Simulation summary

Within LDA, Co substituting for Zn in Cu2ZnGeTe4 (I-4) (1 in 4) (remark: doubtful: the moment doesn't fit the electron count, so bands are partly filled on this k-mesh) is found to have a net magnetic moment of the simulation cell (spin only) of 2.731 μB and a maximum atom-resolved spin moment of 1.951 μB. Within PBEsol, a (100)-oriented surface of GaPt2Zr2 (C2/c, No. 15) (t_film = 13.3 Å) is found to have a γ_surf of 2.1 J/m2. Within PBEsol, a (11-20)-oriented surface of AlGaIrCa (R3m, No. 160) (t_film = 17.1 Å) is found to have a density of states N(E) averaged over approximately EF ± 0.2 eV of 0.533 states/eV per atom. A (110)-oriented surface of AlRu4Nb3 (P4/mmm, No. 123) (t_film = 6.5 Å) was studied in r2SCAN, where its work function Φ equals 4.5 eV. Pb substituting for Sb (site 2 of 3) in La2MnPd3Sb4 (C222) (1 in 12) was studied in v2-sregTM (remark: not the ground state), where its density of states N(E) averaged over approximately EF ± 0.4 eV equals 0.525 states/eV per atom, its spin polarization near the Fermi level equals -27.44 %, its net magnetic moment of the simulation cell (spin only) equals 12.04 μB and its maximum atom-resolved spin moment equals 3.641 μB. Within r²SCAN+rVV10, a neutral Fe-on-Sc antisite in ScTaFe4 (F-43m) (24-atom cell, from the pure elements) is found to have an E_f of 0.7 eV. A (100)-oriented surface of UBaTe4 (C2/m, No. 12) (t_film = 18.4 Å) was studied in PBEsol, where its mean NN distance equals 3.069 angstrom, its height difference between the highest and lowest nuclei in the film equals 16.13 angstrom and its min. internuclear distance equals 2.811 angstrom. Ru3Nb2Ca (P4/mmm, No. 123) was studied in r²SCAN+SOC, where its density of states N(E) averaged over approximately EF ± 0.4 eV equals 0.603 states/eV per atom. Ru3Pt5Al8 (Pm-3m) was studied in r2SCAN, where its formation energy equals -1.0 eV per atom. A neutral Ge vacancy (site 3 of 4) in Sn3Ge4C (P3m1) (32-atom cell) was studied in LDA, where its density of states N(E) averaged over approximately EF ± 0.4 eV equals 0.255 states/eV per atom. Within PBEsol, a 2D sheet of ordered GaTe0.5S0.5 (remark: doubtful) is found to have an electron affinity of 3.9 eV. Al replacing Si in Fe2CaSi2 (I4/mmm, No. 139) (1/10 substitution) was studied in PBEsol+DMFT, where its largest lasting magnetic moment of any d shell in the paramagnetic regime equals 1.246 μB and its highest instantaneous on-site magnetic moment of the d electrons equals 2.050 μB. Within HISS, Rb replacing Ba (site 1 of 2) in AlBaGe (P63/mmc, No. 194) (1/16 substitution) is found to have a density of states N(E) averaged over approximately EF ± 0.4 eV of 0.383 states/eV per atom. Within N12, Cu replacing Ru (site 3 of 4) in NiCo7Ru4 (P3m1, No. 156) (dopant: Cu, 25%) is found to have a density of states N(E) averaged over approximately EF ± 0.4 eV of 1.277 states/eV per atom, a spin polarization near the Fermi level of -22.45 %, a net magnetic moment of the simulation cell (spin only) of 9.697 μB and a maximum atom-resolved spin moment of 1.632 μB. Within MACE-MPA-0 (machine-learned potential), a neutral vacant Ag site (site 4 of 7) in ordered Ag7Sn0.5Ge0.5 (Amm2, No. 38) (32 atoms per supercell, pure elements as reference) is found to have an E_f of 0.7 eV. Within HSE12, the (001) surface of tetragonal YNbO4 (I41/a) (8.2 Å film) (remark: doubtful: it includes the strain energy of another functional's geometry) is found to have a γ_surf of 0.9 J/m2. Within r2SCAN, a (110)-oriented surface of tetragonal cerium dicarbide (t_film = 15.7 Å) is found to have a calculated band gap of 0.0 eV. Measurements on bulk CeC2 (CaC2 type, I4/mmm) find a band gap of 0 eV (metallic, no gap). Within PET-MAD-S 1.6 (machine-learned potential), Cu4P4As7N (P1, No. 1) is found to have a compression modulus of 80 GPa. Within rev-vdW-DF2, the (10-10) surface of Mg2Si (P-62m) (6.1 Å film) (remark: doubtful: it includes the strain energy of another functional's geometry) is found to have a γ_surf of 1.0 J/m2. A (001)-oriented surface of Ni3Ru4 (C2/m, No. 12) (t_film = 7.6 Å) was studied in r²SCAN+rVV10, where its γ_surf equals 3.2 J/m2. A (11-20)-oriented surface of Li4NaNBr2 (R-3m, No. 166) (t_film = 5.7 Å) was studied in PBEsol, where its calculated minimum vertical band gap equals 1.500 eV. Ni replacing Rh in ZnPt2Rh (Cmmm, No. 65) (1/8 substitution) was studied in HSE06, where its density of states N(E) averaged over approximately EF ± 0.4 eV equals 0.545 states/eV per atom. Within PET-OMAD-S (machine-learned potential), a neutral Pb-on-Zn antisite in Pb3Zn2S5 (C2/m) (30-atom cell, from the pure elements) is found to have an E_f of 0.1 eV. Within LDA, the (11-20) surface of TiMo3Ga2C2 (P3m1) (4.5 Å film) (remark: doubtful: it includes the strain energy of another functional's geometry) is found to have a γ_surf of 2.8 J/m2.